Calculated properties

Crystal & Symmetry & Case & Functional & Remark & Result \\
\hline
h-BN & P6$_3$/mmc, No. 194 & complex of a Be-on-B substitution and a N-on-B antisite, at the measured lattice, charge 0, spin 1/2, about Cs symmetry, nucleus: N with 1 N at 1.34 Å, 1 B at 1.45 Å and 1 Be at 1.59 Å, 1.34 Å from the atom with the most spin & DD-PBE0 on HSE06 geometries & - & ¹⁴N isotropic hyperfine coupling constant 2.87 MHz; ¹⁴N dipolar HFCC A$_{dip}$ (A∥ = A$_{iso}$ + 2A_dip) 10.0 MHz; ¹⁴N nuclear quadrupole coupling constant 5.35 MHz; Voronoi spin population of the atom 0.174 electrons \\
wurtzite AlN & P63mc & Hf on Al's site next to interstitial N, charge +1, spin 1/2, about C1 symmetry, nucleus: N with 4 Al at 1.86 to 1.90 Å, 3.68 Å from the atom with the most spin, mean of 2 alike & PBEsol on HSE06 geometries & - & ¹⁴N isotropic hyperfine coupling constant 6.00 MHz; ¹⁴N dipolar HFCC A$_{dip}$ (A∥ = A$_{iso}$ + 2A_dip) 1.98 MHz; ¹⁴N nuclear quadrupole coupling constant -0.35 MHz; Voronoi spin population of the atom 0.037 electrons \\
hexagonal GaN & - & complex of a Cd-on-Ga substitution and a Zn-on-Ga substitution, charge 0, spin 1, about C1 symmetry, nucleus: N with 2 Ga at 1.91 to 1.93 Å, 1 Zn at 2.02 Å and 1 Cd at 2.17 Å, with the most spin & r²SCAN on HSE06 geometries & in a test radical the isotropic part was over 25% off the all-electron value & ¹⁴N isotropic hyperfine coupling constant 16.0 MHz; ¹⁴N dipolar HFCC A$_{dip}$ (A∥ = A$_{iso}$ + 2A_dip) 9.61 MHz \\
HfO$_4$Zr & Pc, No. 7 & complex of a N-on-O substitution and a N-on-O substitution, polar orthorhombic phase, Hf and Zr in alternate (001) planes, charge +3, spin 1/2, on the O site with 2 Hf and 1 Zr at a mean 2.11 Å and the O site with 2 Hf and 2 Zr at a mean 2.19 Å, about C1 symmetry, nucleus: N with 1 N at 1.17 Å, 1 Hf at 2.21 Å and 1 Zr at 2.26 Å, part of the defect, 1.17 Å from the atom with the most spin & DD-PBE0 on HSE06 geometries & - & ¹⁴N isotropic hyperfine coupling constant -0.81 MHz; ¹⁴N dipolar HFCC A$_{dip}$ (A∥ = A$_{iso}$ + 2A_dip) 18.5 MHz; ¹⁴N nuclear quadrupole coupling constant 4.58 MHz; Voronoi spin population of the atom 0.311 electrons \\
monoclinic ZrO2 & P21/c & Cl on O's site next to N on O's site, charge +3, spin 1/2, on the O site with 3 Zr at a mean 2.09 Å and the O site with 3 Zr at a mean 2.09 Å, about C1 symmetry, nucleus: N with 1 O at 1.37 Å and 2 Zr at 2.15 to 2.26 Å, part of the defect and with the most spin & HSE06 & - & ¹⁴N isotropic hyperfine coupling constant 32.3 MHz; ¹⁴N dipolar HFCC A$_{dip}$ (A∥ = A$_{iso}$ + 2A_dip) 39.3 MHz; ¹⁴N nuclear quadrupole coupling constant -6.76 MHz; electric field gradient asymmetry parameter 0.49; Voronoi spin population of the atom 0.765 electrons; spin-up minus spin-down s occupation in the atom's PAW sphere 0.021 electrons \\
β-N$_4$Si$_3$ & P6$_3$/m, No. 176 & Re-on-Si substitution, charge +1, spin 1, about Cs symmetry, nucleus: N with 2 Si at 1.76 Å and 1 Re at 1.94 Å, 1.94 Å from the atom with the most spin & DD-PBE0 on HSE06 geometries & - & ¹⁴N isotropic hyperfine coupling constant -2.18 MHz; ¹⁴N dipolar HFCC A$_{dip}$ (A∥ = A$_{iso}$ + 2A_dip) 2.38 MHz; ¹⁴N nuclear quadrupole coupling constant -1.67 MHz; Voronoi spin population of the atom 0.135 electrons \\
sinoite (N$_2$OSi$_2$) & - & Mn-on-Si substitution, charge 0, spin 3/2, about C1 symmetry, nucleus: N with 2 Si at 1.71 to 1.72 Å and 1 Mn at 1.82 Å, 1.82 Å from the atom with the most spin & PBEsol on HSE06 geometries & - & ¹⁴N isotropic hyperfine coupling constant -3.16 MHz; ¹⁴N dipolar HFCC A$_{dip}$ (A∥ = A$_{iso}$ + 2A_dip) -1.15 MHz; ¹⁴N nuclear quadrupole coupling constant -2.12 MHz; Voronoi spin population of the atom 0.066 electrons \\